First-principles data

At the r²SCAN+rVV10 level, I4_1/a SrMoO4 (001) on a F-43m SiGe (110) substrate shows a W_sep of 0.868 J/m^2, a shortest nearest-neighbor distance across the interface of 1.69 Å and an interface dipole potential step ΔV of -1.17 eV.

According to r²SCAN+rVV10, Pm-3m MgAg(110) on P-3m1 MgCl2(0001) (remark: this method failed a lab check: work of separation) has a W_sep of 0.187 J/m^2.

At the r2SCAN level, a (01-12) slab of LaCuBeSi2S7 in P3_1, trigonal (remark: may be polar) shows a specific surface energy of 0.55 J/m^2.

At the a dielectric-dependent hybrid with spin–orbit coupling level, the interface of β-Ga1.75Al0.25O3 with β-AlGa0.75In0.25O3 on β-Ga1.75Al0.25O3(010) (remark: this method failed a lab check: barrier for holes) shows a valence band step from β-AlGa0.75In0.25O3 to β-Ga1.75Al0.25O3 of 0.128 eV.

According to r²SCAN+rVV10, I4/m Ti5Se4(100) on Imma Zn2SnO4(010) [spinel (110)] (remark: this method failed a lab check: work of separation) has a W_sep of 1.97 J/m^2.

According to r²SCAN+rVV10, Fm-3m Au(111) on Pnma CaSnO3(001), fit 2 has a shortest nearest-neighbor distance across the interface of 2.15 Å and an interface dipole potential step ΔV of 0.478 eV.

At the r²SCAN+rVV10 level, P6_3/mmc MoS2 (0001) on a F-43m CdTe (111)B substrate shows a W_sep of 0.343 J/m^2, a shortest nearest-neighbor distance across the interface of 2.98 Å and an interface dipole potential step ΔV of -0.235 eV.

According to r²SCAN+rVV10 with HSE06 band edges, Fm-3m SrF2 (110) deposited on Aea2 Si2CN4 (100) has a valence band step from Si2CN4 to SrF2 of -2.57 eV and a conduction band step from Si2CN4 to SrF2 of 0.728 eV.

According to r2SCAN, NiCuAl3 in P-3m1 has a net magnetic moment μ of 0.00 μB/atom.

According to a dielectric-dependent hybrid with spin–orbit coupling, β-Al0.25Ga1.75O3/β-Al1.25Ga0.75O3 on β-AlGaO3(−201) has a conduction band step from β-Al0.25Ga1.75O3 to β-Al1.25Ga0.75O3 of 0.904 eV, a computed band gap of β-Al0.25Ga1.75O3 of 5.46 eV and a computed band gap of β-Al1.25Ga0.75O3 of 6.65 eV.

According to PBEsol, VW2Co in P4/mmm has a net magnetic moment μ of 0.00 μB/atom.

According to r²SCAN+rVV10, P4_2/mnm IrO2 (110) on a Fm-3m ZrN (100) substrate has a W_sep of 4.15 J/m^2, a shortest nearest-neighbor distance across the interface of 1.98 Å and a contact potential difference Φ(IrO2) − Φ(ZrN) of 3.98 eV.

At the r2SCAN level, Ir3Ti on amorphous HfO2 (remark: a learned potential made the glass; this method failed a lab check: effective work function on HfO₂) shows an effective work function of the metal on the dielectric of 4.42 eV.

According to r²SCAN+rVV10 with HSE06 band edges, F-43m CdS (110) deposited on Pbcn MgTe2O5 (001) has a valence band step from MgTe2O5 to CdS of -0.613 eV and a conduction band step from MgTe2O5 to CdS of -1.77 eV.

At the HSE06 with spin–orbit coupling level, the interface of Ga0.25In0.75As with In0.1875Al0.8125As0.75Sb0.25 on AlAs0.25Sb0.75(001) shows a conduction band step from Ga0.25In0.75As to In0.1875Al0.8125As0.75Sb0.25 of 1.04 eV, a valence band step from In0.1875Al0.8125As0.75Sb0.25 to Ga0.25In0.75As of 0.0517 eV, a computed band gap of Ga0.25In0.75As of 0.319 eV and a computed band gap of In0.1875Al0.8125As0.75Sb0.25 of 1.41 eV.

According to r²SCAN+rVV10 with HSE06 band edges, P63/mmc Ru(10-10) on Pm-3m SrZrO3(100) (remark: this method failed a lab check: a barrier's change between two metals on one substrate) has an n-type barrier height of 2.14 eV and a p-type barrier height of 2.71 eV.

At the r2SCAN level, Ti3P in P4_2/n, tetragonal shows a cell volume per atom of 15.4 A^3/atom.

At the r²SCAN+rVV10 with HSE06 band edges level, P-6m2 TaN(10-10) on P42/mnm TiO2(100) (remark: this method failed a lab check: a barrier's change between two metals on one substrate) shows an n-type barrier height of 1.05 eV and a p-type barrier height of 2.32 eV.

According to r²SCAN+rVV10, Fm-3m LuS (100) on a R-3c LaAlO3 (01-12) substrate has a shortest nearest-neighbor distance across the interface of 2.00 Å.

At the r²SCAN+rVV10 level, Fm-3m Al (100) on an I4/mmm SnF4 (001) substrate (remark: this method failed a lab check: work of separation) shows a W_sep of 0.800 J/m^2.

According to r²SCAN+rVV10 with HSE06 band edges, P-3m1 La2O3 (0001) deposited on Pnma SrGd2O4 (100), coincidence cell 2 (remark: 4f levels left out) has a valence band step from SrGd2O4 to La2O3 of -0.0634 eV and a conduction band step from SrGd2O4 to La2O3 of 0.123 eV.

At the r²SCAN+rVV10 level, K4InBr4Cl in I4/m, tetragonal shows a net magnetic moment μ of 0.00 μB/atom.

According to r²SCAN+rVV10, P6_3/mmc Ti2AlC (0001) on a P-3m1 La2O2S (0001) substrate has a shortest nearest-neighbor distance across the interface of 2.02 Å and an interface dipole potential step ΔV of 2.82 eV.

According to r²SCAN with HSE06 band edges, the IrO2/SiGe (001) interface (remark: this method failed a lab check: a barrier's change between two nitrides or other such compounds on Si or Ge) has an n-type barrier height of 0.740 eV and a p-type barrier height of 0.294 eV.

At the r²SCAN+rVV10 with HSE06 band edges level, P4/mbm Mo3B2 (100) deposited on P4/nmm NaMgAs (001) (remark: this method failed a lab check: a barrier's change between two metals on one substrate) shows an n-type barrier height of 0.134 eV and a p-type barrier height of 1.62 eV.

According to r²SCAN+rVV10, R-3m KTbS2(10-14) on I-42d SiO2(100) has a W_sep of 0.482 J/m^2, a shortest nearest-neighbor distance across the interface of 2.13 Å and an interface dipole potential step ΔV of -1.72 eV.

According to HSE06 with spin–orbit coupling, the interface of Al0.5In0.5P with Al0.6875In0.3125P on In0.25Ga0.75As(001) has a conduction band step from Al0.5In0.5P to Al0.6875In0.3125P of -0.135 eV, a valence band step from Al0.6875In0.3125P to Al0.5In0.5P of -0.0188 eV, a computed band gap of Al0.5In0.5P of 2.03 eV and a computed band gap of Al0.6875In0.3125P of 1.88 eV.

At the r²SCAN+rVV10 level, P6/mmm ZrB2(0001) on Fd-3m HfMo2(111), fit 3 shows a W_sep of 8.61 J/m^2, a shortest nearest-neighbor distance across the interface of 2.35 Å and a contact potential difference Φ(ZrB2) − Φ(HfMo2) of 2.48 eV.

At the r2SCAN level, Ca3MgHf3ZrO12 in P1 shows a shear modulus G of 93 GPa and a Young's modulus of elasticity of 237 GPa.

At the r²SCAN+rVV10 with HSE06 band edges level, Pm-3m Fe4N (100) deposited on F-43m AlSb (100), coincidence cell 2 (remark: this method failed a lab check: a barrier's change between two metals on one substrate) shows an n-type barrier height of 1.15 eV and a p-type barrier height of 0.404 eV.

According to r²SCAN+rVV10, F-43m SiC (111)B on a Fm-3m Be2C (111) substrate has a W_sep of 2.71 J/m^2, a shortest nearest-neighbor distance across the interface of 1.75 Å and an interface dipole potential step ΔV of -0.116 eV.

According to r²SCAN+rVV10, R-3m PdCoO2 (0001) on a F-43m AlSb (111)A substrate, coincidence cell 3 has a shortest nearest-neighbor distance across the interface of 2.41 Å and an interface dipole potential step ΔV of 0.192 eV.